Calculated properties

## Si diffusion along the Σ17 (530)[001] symmetric tilt grain boundary in bcc W
PBEsol results
remark: the same calculation in r2SCAN missed its lab check
ΔE for moving the solute from its most stable bulk W site to the segregation site (negative = downhill): -1.05 eV

## Ge(111), with one H on each top Ge atom, after adsorbing 2.4 O per nm², 1.25 nm² cell
r2SCAN+rVV10 results
average Bader charge, before surface modification, on surface Ge atoms that receive 1 added O: 0.31 e
final-state mean Bader charge of surface germanium bonded to 1 added O: 0.65 e
mean Ge–Ge back-bond length before modification, for back bonds that stay intact, surface Ge bonded to 1 of the added O: 2.438 Å
average backbond length to Ge after the modification for surface Ge bound to 1 of the added O (intact backbonds only): 2.440 Å

## manganese-doped germanium (Fd-3m) with a substitutional dopant concentration of 6.8×10²⁰ cm⁻³ (1.56 at.%), periodic neutral impurities, r2SCAN lattice of the undoped host, spin-orbit coupling neglected, conduction band minimum taken at the L point
TASK on r2SCAN geometries results
remark: not checked against measurements; its carriers are neither clearly free nor bound
Γ-valley energy relative to the conduction band minimum in the undoped host: -0.077 eV
change from undoped to doped in the band-edge-referenced energy of the conduction valley at k = 0: 0.027 eV
undoped-host conduction valley offset from the CBM at 0.81 along Γ→X: 0.439 eV
change from undoped to doped in the band-edge-referenced energy of the conduction valley 0.81 of the way from the zone centre to X: -0.062 eV

## interstitial O near the interface of monoclinic HfO2(001) on amorphous SiO2, 2.2 Å into the monoclinic HfO2 from interface 1, bonded to 2 Hf + 1 O at charge +2, bonded to 2 Hf + 1 Si at charge -2
HSE06 results
remark: one site in one model; the defect moves or rebonds away from this site; its depth differs with its charge
net spin magnetic moment in charge state -2: 0.00 μ_B
distance from the O atom to its nearest bonded neighbor, Si, in the -2 charge state: 1.609 Å
IAO charge of the O atom, charge state -2: -0.88 e

## hydroxylated bixbyite In2O3(111), with 3.4 bridging OH per nm², band of the symmetric Hf-Cl stretch of Cl bonded to Hf (mixed with the antisymmetric In-O stretch of OH bonded to three In; one mode per cell) at the reacting site after the step O-H* + HfCl4 → O-HfCl3* + HCl, 1.8 nm² cell
PBEsol results
remark: such values missed their lab check in r2SCAN+rVV10; the product may have lower forms; less sure, as it couples to atoms that were held
harmonic vibrational frequency: 325 cm^-1

## polar orthorhombic (Pca21) ZrO2 with S on 1.56% of the anion sites, stress-free, Zr32O63S cell, uniform polarization reversal through the tetragonal structure
r2SCAN+rVV10 results
volume per cation site (TS): 34.16 Å3
computed band gap E_g (at the transition state): 3.68 eV

## NiCp adsorbed on Al-terminated Ni2Al3(10-11)
r2SCAN+rVV10//rev-vdW-DF2 results
remark: the same calculation in rev-vdW-DF2 missed its lab check
formation energy w.r.t. Ni(s) + CH₄(g) + H₂(g): 4.11 eV

## bare NiAl(110) surface, O atom (bonded to W, and to Al of the surface) of intact adsorbed WOCl4, coverage = 1.08/nm2
RPBE ΔSCF on r2SCAN+rVV10 geometries results
remark: not checked against measurements; partly dissociated, with a bond stretched by over 18%
O 1s binding energy shift relative to O bonded to W in gas-phase WOCl₄ (work function of the adsorbate-free surface added): -3.37 eV

## NiSi₂(111)/TiN(111) coincidence interface with Si and N terminations respectively, B on a Si site, area per solute 0.88 nm², supercell with 7:12 surface cells, rotation angle 10.9°, in-plane strains in TiN of -2.8% and -2.8%
RPBE results
remark: not checked against measurements; an idealized interface, with no sites tried inside the TiN; the solute relaxes over 1 Å off that site
segregation energy at the most stable site, relative to a substitutional site in bulk NiSi₂ (negative = favorable segregation): -1.20 eV

## bare Cu(111), Mo atom (in Cl2MoO; bonded to O and 2 Cl, and to 4 Cu of the surface) of the adsorbed product of the step MoO2Cl2 → MoOCl2* + O*, coverage 1.14 per nm²
r2SCAN+rVV10 results
remark: not fully relaxed in its magnetic state; the product may have lower forms
r(Mo-O): 1.66 Å
r(Mo-Cl): 2.32 Å
d_min(Mo_ads–Cu_surf): 2.39 Å
maximum Mo–Cu bond distance to the substrate: 3.12 Å
height h above the top non-H atom of the adsorbate-free slab: 2.2 Å

## silicon carbide (No. 186), C-site O at the C-core Frank partial dislocation of vacancy character, 4H polytype, b = 1/4[0001], u = ⟨11-20⟩, stacking-fault plane (0001), lowest-energy core model found, linear defect density 1 per 12.3 Å
HSE06 on r2SCAN geometries results
remark: not checked against measurements
equilibrium charge state q at the dislocation core for E_F = E_VBM + E_g/2: 1 e
stable q (bulk site, E_F − E_V = E_g/2): 2 e
(+1/0) transition level above the bulk valence band maximum for the defect at the dislocation core: 1.60 eV
(+2/+1) transition level above the bulk valence band maximum for the defect in bulk material: 2.12 eV
(+1/0) transition level above the bulk valence band maximum for the defect in bulk material: 2.33 eV

## ZrO₂:(Ba,Mo) in the polar Pca2₁ phase, on 3.12% and 3.12% of cation sites respectively, σ = 0, single SQS configuration, Zr₃₀BaMoO₆₄
LDA results
remark: not checked against measurements
lattice parameter a: 5.231 Å
b-axis length: 5.040 Å
unit-cell edge c: 5.056 Å

## third transition state in the aqueous cleavage of the Mo-O bond of MoO2(OH)-OMoO2OH (a cluster model of MoO3) by two HF, 3 further explicit waters, etchant at 1 mol/L, its parts already together, a path on which the metal first binds the new group; at this point: Mo-O breaks
B3LYP-D4/C-PCM results
Mo–O_LG distance (LG: leaving group): 3.307 Å
magnitude of the imaginary vibrational frequency: 43 cm^-1

## reaction Ir(EtCp)(CO)2* → Ir(CO)2* + (EtCp)* on Ir(111) precovered with 7.4 O per nm², 1.61 nm² of surface per periodic cell
RPBE//rev-vdW-DF2 results
transition-state energy relative to the gas-phase reactant: 1.18 eV
coverage-induced shift of the transition-state energy from its clean-surface value, both relative to the gas phase: 1.97 eV

## m-zirconia, Ge–Sr complex (Ge_Zr–Sr_Zr), charge -1, spin 1/2, about C1 symmetry, nucleus: Zr with 7 O at 2.00 to 2.36 Å, 2.15 Å from the atom with the most spin
r2SCAN on HSE06 geometries results
remark: this charge is never the stable one; the isotropic part lacks core polarization; in a test radical the isotropic part was over 25% off the all-electron value
anisotropic component (A∥ − A_iso)/2 of the ⁹¹Zr hyperfine tensor: -0.60 MHz

## Ni(iPr-dad)2 adsorbed on Ni/Si-terminated NiSi(111) precovered with 3.9 CH3 per nm², 1.54 nm² cell, iPr-dad: 1,4-diisopropyl-1,4-diazabutadiene
rev-vdW-DF2 results
Bader charge on the adsorbate (net): 0.14 e
change in work function due to adsorption: -0.63 eV
largest harmonic frequency of the adsorbed species: 3077 cm^-1

## gaseous Mg(NEtMe)2⁻, doublet, anion of: bis(ethylmethylamido)magnesium
ωB97X-D3(BJ) results
centre-to-ligand Mg–N distance: 1.988 Å
N–Mg–N interatomic angle: 122 deg

## surface reaction WOF(a) → WF(a) + O(a) on the Si termination of tetragonal WSi₂(112) in the presence of 9.6 preadsorbed O atoms per nm², 1.24 nm² of surface per periodic cell
RPBE//rev-vdW-DF2 results
remark: the layer has a lower arrangement that the search missed; the barrier may be too high, as the path starts above the reactants' lowest state; the saddle has no imaginary mode on a rigid slab; the surface itself rearranges; the layer rearranges into a higher form than its reference, and a lower one may exist; the search may have missed a lower arrangement of the layer; may include a further rebuilding of the surface; the barrier may be too low, as DFT didn't follow the whole path
coverage-induced shift of the transition-state energy from its clean-surface value, both relative to the gas phase: 1.21 eV

## reaction of gaseous Cu(iPr-amd) with TiCl₄ to give CuCl and Ti(iPr-amd)Cl₃, iPr-amd: N,N'-diisopropylacetamidinate
PW6B95-D3(BJ)//ωB97X-D3(BJ) results
remark: not checked against measurements
ΔH_r(T = 298 K): -77.2 kJ/mol

## Mo2C (Pbcn), S migration by the interstitial mechanism, at rest S takes a site of C and pushes that atom out
r²SCAN results
remark: not checked against measurements; the lowest interstitial has a host atom off its site, which may take a high barrier to reach; in the undisturbed crystal it would dissolve less, bind to vacancies more strongly and perhaps move faster; reaching this path from the most stable site may cost more
E_m in the (010) plane (w/o ZPE): 2.37 eV
E_m in the (010) plane (incl. ZPE): 2.36 eV

## ZrSiO4 (I41/amd), P on Si's site next to P on Si's site, charge 0, atom: P with 3 O at 1.56 to 1.59 Å and 1 Si at 2.33 Å, part of the defect
r²SCAN results
P Bader charge q (ground state): 2.30 e

## zinc-blende GaAs (F-43m), Au on Ga's site, net spin 1 μB at charge -1 and 0 μB at charge -2
r²SCAN results
remark: such values missed their lab check
E(q = -1, R_eq of q = -2) − E(q = -1, R_eq of q = -1): 0.10 eV
dimensionless Huang–Rhys coupling constant S for the defect relaxing in charge state -1 from its charge -2 geometry: 7.2
effective phonon energy at charge -1, -1/-2 configuration coordinate: 12 meV
E(q = -2, R_eq of q = -1) − E(q = -2, R_eq of q = -2): 0.10 eV
dimensionless Huang–Rhys coupling constant S for the defect relaxing in charge state -2 from its charge -1 geometry: 7.4
effective phonon energy at charge -2, -1/-2 configuration coordinate: 12 meV

## alpha-molybdenum ditelluride, vanadium-for-Mo substitution
r2SCAN+rVV10 with HSE06 band edges results
remark: such peaks were too low in GaN; this method missed its lab check on levels
PL band maximum ħω_max for radiative capture of a CBM electron in charge state 0: 0.79 eV

## (101̄0)-oriented β-Si₃N₄ with 4.5 NH₂ and 4.5 NH surface species per nm², band of the Si-C stretch of CH3 bonded to Si (mixed with the rock of CH3 bonded to Si; 3 modes per cell) at the reacting site after the step N-H* + SiMe3(NMe2) → N-SiMe3* + HNMe2, cell covering 1.3 square nanometres
rev-vdW-DF2 results
remark: not checked against measurements; the product may have lower forms
per-cell infrared absorption intensity for light polarized normal to the surface: 6.4 km/mol